[HSE06] zinc-blende SiGe (F-43m), Co on Si's site, an ordered alloy, charge -1, spin 1, about Cs symmetry, nucleus: Ge with 1 Co at 2.36 Å and 3 Si at 2.39 to 2.40 Å, 2.36 Å from the atom with the most spin (remark: the isotropic part lacks core polarization): isotropic component of the germanium-73 hyperfine tensor = -12.0 MHz, anisotropic ⁷³Ge hyperfine coupling constant b (A∥ = a + 2b) = -0.55 MHz
[rev-vdW-DF2] Ir(CH2CH)(C2H4)* → Ir(C2H4)* + CH2CH* on Ir(100) (remark: this method puts whole depositions too far uphill): reaction energy for separately adsorbed reactants and products = -0.21 eV
[r²SCAN on r²SCAN+rVV10 geometries] α-cristobalite SiO2(101) with OSiMe3 and OH coverages of 2.4 and 2.4 nm⁻², surface Si atom (bonded to O and 2 C, and to Si of the adsorbate; 1.4 Å below the adsorbate-free surface's top heavy atom) beside reacted SiCl2 (turned into CH3Cl2Si (with CH3 from the slab, on Si)), coverage 0.61 per nm² (remark: one of several forms of this termination; other products may be lower): Bader atomic charge q(Si) in the electronic ground state = 2.46 e, Bader charge of Si with the core hole (hole charge included) = 1.34 e
[r²SCAN+rVV10] single W adatom on Ru(0001) with 0.25 ML Ga substituted into the top layer (remark: not checked against measurements; the slab's magnetism may be an artefact; the added element's arrangement is assumed): ΔE_hop, easy direction = 1.385 eV
[r²SCAN] cubic SiC (3C, F-43m) with 6.25% of the silicon atoms replaced by oxygen (3.0×10²¹ cm⁻³), periodic array of neutral dopants, at the undoped r2SCAN lattice, site symmetry mm2, no spin-orbit coupling (remark: not checked against measurements): doping-induced energy shift of the lowest VBM sublevel, majority spin = -0.248 eV, spectral weight carried by the lowest level split from the top of the valence band, for majority spin = 29 %, ΔE on doping, 2nd-lowest split VBM level (majority spin) = 0.004 eV, majority-spin spectral weight of the second-lowest level of the split valence band edge = 30 %, ΔE of the third-lowest VBM-derived level on doping, majority spin = 0.050 eV, share of spectral weight in the third-lowest sublevel of the split VBM, majority spin = 14 %
[HSE06-D3//r²SCAN+rVV10] SiMe4 adsorbed on bare β-Si3N4(0001), coverage 0.67 per nm², intact (remark: not checked against measurements; the surface is metastable, as it has a lower form; at best metastable, as a reacted form is lower in r2SCAN+rVV10): Ead (negative values indicate attraction to the surface) = -1.36 eV
[PBEsol ΔSCF on r²SCAN+rVV10 geometries] clean (-111)-oriented monoclinic HfO2 surface, O atom (bonded to C, and to Hf of the surface; O-C 1.29 Å, O-surface Hf 2.13 Å) of intact adsorbed CoCp(CO)2, coverage 0.76 per nm² (remark: not checked against measurements): core-level O 1s binding-energy shift (relative to O bonded to C in gaseous CoCp(CO)2) = -2.71 eV
[r²SCAN] monoclinic ZrO2 (P21/c), Sb on Zr's site, net spin 0 μB at charge +1 and 1 μB at charge 0 (remark: one charge is never the lowest (negative U); such barriers missed their lab check, and real ones can be far lower): activation barrier for capture of an electron at charge +1, Marcus model = 0.00 eV